Computed values

| Formula | Space group | Theory | Remark | Energy of mixing ΔE_mix (reference states: WMo and AlMo, both in space group P2/m) [meV per atom] |
|---|---|---|---|---|
| Al2WMo3 | P2/m | EAM (force field) | doubtful: the cell and its end members may not have kept one structure | 158.8 |